With PBEsol ΔSCF on HSE06 geometries, we obtain for a Si atom (bonded to 3 C at 2.13 to 2.18 Å and 3 Si at 2.49 to 2.56 Å; 1.2 Å from the defect's centre; 3.4 Å into the 4H-SiC from the interface at the Si face (0001) of 4H-SiC) at a C vacancy (charge -2; 3.8 Å into the 4H-SiC from the interface at the Si face (0001) of 4H-SiC) in a stack of SiO₂ on the (0001) and (000-1) surfaces of 4H-SiC (remark: atoms' shifts narrowly missed their lab check; one small model of the interface; the frozen core made Si's shifts 12% too large in test molecules) a Si 2p core-level shift relative to the mean binding energy inside defect-free 4H-SiC of -1.20 eV, an initial-state Si 2p CLS vs. the mean line of the defect-free 4H-SiC interior of -0.71 eV and a final-state shift ΔE_final(Si 2p) vs. the mean line inside defect-free 4H-SiC of -0.49 eV. Calculations on a Si atom (bonded to 1 O at 1.64 Å and 3 Si at 2.34 to 2.38 Å; 3.2 Å from the defect's centre; 1.0 Å into the Si from the interface) at interstitial H (charge +1; 1.7 Å into the Si from the interface) in a stack of SiO2 on Si(110) with PBEsol ΔSCF on HSE06 geometries (remark: atoms' shifts narrowly missed their lab check; one small model of the interface; the frozen core made Si's shifts 12% too large in test molecules) yield a ΔBE (Si 2p, same atom, with defect minus without) of 0.54 eV, a Si 2p binding-energy shift excluding final-state screening, vs. the same atom with no defect of 0.56 eV and a final-state term of ΔEB(Si 2p) relative to the same atom in the defect-free model of -0.02 eV.